Compound  Space group  System  Functional  Remark  Result
amorphous multicomponent oxide with In, Ga and Zn cations in a mole ratio of 3:1:2  -  In atom (with a share of the trapped electrons; neighbours O at 2.10, 2.19, 2.22 and 2.34 Å; nearest metal In at 2.81 Å; 3.29 Å from the defect) at interstitial H (charge -1; as a hydroxyl; nearest metals In at 2.6 Å, In at 2.7 Å, In at 3.0 Å, In at 3.0 Å and In at 3.1 Å)  HSE06 ΔSCF on r2SCAN geometries  not checked against measurements; a learned potential made the glass; the structure isn't a minimum in HSE06; it may ionize in a larger cell; metals trap two of the electrons, and in HSE06 such forms are almost never as stable as charge +1; includes a lasting rearrangement of the glass; without the cell's charged background, about 0.2 eV higher per unit of positive charge  In 3d chemical shift in binding energy, referenced to the average of all In sites in the defect-free film -0.83 eV
low-density a-InGaZnO4 model with ρ = 5.53 g·cm⁻³  -  In atom (neighbours O at 2.08, 2.15, 2.17, 2.22, 2.31 and 2.32 Å; nearest metal Zn at 3.23 Å; 2.85 Å from the defect) at interstitial H (charge +1; as a hydroxyl; nearest metals Zn at 2.6 Å, In at 2.7 Å, In at 2.8 Å, Ga at 3.2 Å and Ga at 3.2 Å)  LAK ΔSCF on r2SCAN geometries  not checked against measurements; a learned potential made the glass; includes a lasting rearrangement of the glass; without the cell's charged background, about 0.2 eV higher per unit of positive charge  In 3d chemical shift in binding energy, referenced to the average of all In sites in the defect-free film 0.09 eV
amorphous multicomponent oxide with In, Ga and Zn cations in a mole ratio of 10:1:1  -  In atom (with a share of the trapped electrons; neighbours O at 2.10, 2.19, 2.29 and 2.38 Å; nearest metal Ga at 3.05 Å; 4.1 Å from the defect) at interstitial H (charge -1; as a hydroxyl; nearest metals Zn at 2.3 Å, Ga at 2.4 Å, In at 2.6 Å, In at 2.6 Å and In at 2.9 Å)  LAK ΔSCF on r2SCAN geometries  not checked against measurements; a learned potential made the glass; it may ionize in a larger cell; metals trap two of the electrons, and in HSE06 such forms are almost never as stable as charge +1; includes a lasting rearrangement of the glass; without the cell's charged background, about 0.2 eV higher per unit of positive charge  In 3d chemical shift in binding energy, referenced to the average of all In sites in the defect-free film -0.41 eV
zinc blende InP  F-43m  point defect Mg_In, charge -1, atom: In with 4 P at 2.53 to 2.57 Å, 4.1 Å from the defect  PBEsol ΔSCF on r2SCAN geometries  such values missed their lab check, which had only other elements; one k-point can split like atoms by about 0.3 eV  In 3d core-level binding energy shift from the defect-free crystal -0.26 eV
amorphous multicomponent oxide with In, Ga and Zn cations in a mole ratio of 4:1:1  -  In atom (neighbours O at 2.16, 2.20, 2.20, 2.31 and 2.44 Å; H at 1.86 Å; nearest metal In at 3.09 Å; 1.86 Å from the defect) at interstitial H (charge -1; as H on metal; nearest metals In at 1.9 Å, In at 2.2 Å, In at 2.5 Å, In at 2.6 Å and Zn at 3.2 Å)  LAK ΔSCF on r2SCAN geometries  not checked against measurements; a learned potential made the glass; usually not the lowest form at this charge; includes a lasting rearrangement of the glass; without the cell's charged background, about 0.2 eV higher per unit of positive charge  In 3d chemical shift in binding energy, referenced to the average of all In sites in the defect-free film 0.16 eV
In-Ga-O in the amorphous phase (In:Ga at. ratio 3:1)  -  In atom (with a share of the trapped electrons; neighbours O at 2.04, 2.11 and 2.16 Å; nearest metal In at 2.84 Å; 3.18 Å from the defect) at interstitial H (charge -1; as a hydroxyl; nearest metals In at 2.6 Å, In at 2.6 Å, In at 2.7 Å, Ga at 2.8 Å and Ga at 2.9 Å)  r2SCAN ΔSCF  not checked against measurements; a learned potential made the glass; it may ionize in a larger cell; metals trap two of the electrons, and in HSE06 such forms are almost never as stable as charge +1; without the cell's charged background, about 0.2 eV higher per unit of positive charge  In 3d chemical shift in binding energy, referenced to the average of all In sites in the defect-free film -0.54 eV
amorphous HfO2 on amorphous In3GaZn2O8  -  In atom (bonded to 5 O at 2.04 to 2.23 Å; 2.4 Å from the defect's centre; 2.5 Å into the amorphous In3GaZn2O8 from the interface) at an O vacancy (charge +2; 1.6 Å into the amorphous In3GaZn2O8 from the interface) in a stack  PBEsol ΔSCF on HSE06 geometries  atoms' shifts narrowly missed their lab check; one small model of the interface; includes a wider rearrangement of the stack  In 3d XPS peak shift toward higher binding energy from the average position inside the amorphous In3GaZn2O8 before the defect is introduced 0.43 eV; In 3d core-level shift in the initial-state approximation, relative to the average for atoms inside the amorphous In3GaZn2O8 in the absence of the defect 0.46 eV; In 3d binding energy shift arising from final-state effects, relative to the average line inside the amorphous In3GaZn2O8 in the absence of the defect -0.03 eV
amorphous multicomponent oxide with In, Ga and Zn cations in a mole ratio of 1:1:4  -  In atom (neighbours O at 2.16, 2.18, 2.21, 2.26, 2.35 and 2.39 Å; nearest metal Ga at 3.12 Å; 2.72 Å from the defect) at interstitial H (charge +1; as a hydroxyl; nearest metals Zn at 2.5 Å, Zn at 2.5 Å, In at 2.6 Å, Zn at 2.7 Å and In at 2.7 Å)  HSE06 ΔSCF on r2SCAN geometries  not checked against measurements; a learned potential made the glass; includes a lasting rearrangement of the glass; without the cell's charged background, about 0.2 eV higher per unit of positive charge  In 3d chemical shift in binding energy, referenced to the average of all In sites in the defect-free film 0.71 eV
In2O3 (amorphous)  -  In atom (neighbours O at 2.11, 2.15, 2.21, 2.25 and 2.31 Å; H at 1.90 Å; nearest metal In at 3.18 Å; 1.9 Å from the defect) at interstitial H (charge -1; as H on metal; nearest metals In at 1.9 Å, In at 2.0 Å, In at 2.8 Å, In at 2.8 Å and In at 3.1 Å)  LAK ΔSCF on r2SCAN geometries  not checked against measurements; a learned potential made the glass; usually not the lowest form at this charge; includes a lasting rearrangement of the glass; without the cell's charged background, about 0.2 eV higher per unit of positive charge  In 3d chemical shift in binding energy, referenced to the average of all In sites in the defect-free film -0.16 eV
In-Zn-O in the amorphous phase (In:Zn at. ratio 1:3)  -  In atom (neighbours O at 2.09, 2.12, 2.13, 2.14 and 2.15 Å; nearest metal Zn at 2.96 Å), pristine structure from quench run 4  HSE06 ΔSCF on r2SCAN geometries  not checked against measurements; a learned potential made the glass  In 3d chemical shift in binding energy, referenced to the average of all In sites in the defect-free film -0.27 eV
amorphous multicomponent oxide with In, Ga and Zn cations in a mole ratio of 5:1:3  -  In atom (with a share of the trapped electrons; neighbours O at 2.12, 2.21, 2.22, 2.23 and 2.23 Å; nearest metal Zn at 2.91 Å; 2.06 Å from the defect) at an O vacancy (charge 0; the missing O was bonded to 2 In and 1 Zn; nearest metals In at 1.4 Å, In at 2.1 Å, Zn at 2.2 Å, In at 3.2 Å and Zn at 3.3 Å)  LAK ΔSCF on r2SCAN geometries  not checked against measurements; a learned potential made the glass  In 3d chemical shift in binding energy, referenced to the average of all In sites in the defect-free film -0.30 eV
In-Ga-O in the amorphous phase (In:Ga at. ratio 2:1)  -  metal atom (of those within 4 Å) whose 1s level changes most at interstitial H (charge +1)  r2SCAN ΔSCF  not checked against measurements; a learned potential made the glass; without the cell's charged background, about 0.2 eV higher per unit of positive charge; some sites include a lasting rearrangement of the glass  In 3d core-level shift (CLS) averaged over 6 In sites and referenced to the mean In binding energy in the defect-free film 0.25 eV; lowest In 3d binding energy shift among 6 In sites with respect to the In average in the defect-free film -0.21 eV; highest In 3d core-level shift among 6 In sites, relative to the mean In 3d binding energy of the defect-free film 0.45 eV